DFT results

Q: What does MACE-MPA-0 (machine-learned potential) give for Ca<sub>2</sub>AgAu<sub>3</sub>In<sub>2</sub> (P-4m2)?
A: The formation enthalpy is -0.54 eV atom⁻¹.

Q: What does rSCAN give for BaSr<sub>2</sub>Sc<sub>3</sub>Sn<sub>3</sub>H<sub>3</sub> (R32) (remark: doubtful: it includes the strain energy of another functional's geometry)?
A: The formation enthalpy is -0.60 eV atom⁻¹.

Q: What does HSE06 give for SrAg<sub>2</sub>S<sub>2</sub> (I4<sub>1</sub>/amd)?
A: The formation enthalpy is -1.03 eV atom⁻¹.

Task: estimate the PET-OMAD-S (machine-learned potential) result for Sc<sub>2</sub>InYN<sub>4</sub> (Cmmm).
Answer: formation enthalpy -1.42 eV atom⁻¹

Task: estimate the LDA result for CaP2N4 (Cc) (remark: doubtful: it includes the strain energy of another functional's geometry).
Answer: formation enthalpy -1.11 eV atom⁻¹

Q: What does PET-OMat-S (machine-learned potential) give for TiSn (P6<sub>3</sub>/mmc)?
A: The formation enthalpy is -0.13 eV atom⁻¹.

Task: estimate the r2SCAN result for Zr2V2SnGe (Imma).
Answer: formation enthalpy -0.52 eV atom⁻¹

Q: What does r2SCAN give for Mn5Hg2S6Se (Imm2) (remark: not the ground state)?
A: The formation enthalpy is -0.81 eV atom⁻¹.

Q: What does PBEsol give for Cd3Be2SeTe4 (I-4m2)?
A: The formation enthalpy is -0.35 eV atom⁻¹.

Q: What does SCAN+rVV10 give for Ni<sub>2</sub>Ga<sub>2</sub>Si (P-3m1)?
A: The formation enthalpy is -0.45 eV atom⁻¹.

Task: estimate the PBEsol result for Ni<sub>3</sub>NCl<sub>2</sub>I (Pm).
Answer: formation enthalpy -0.23 eV atom⁻¹

Q: What does HSE06 give for antiperovskite Mn3AgN (remark: not the ground state)?
A: The formation enthalpy is -0.21 eV atom⁻¹.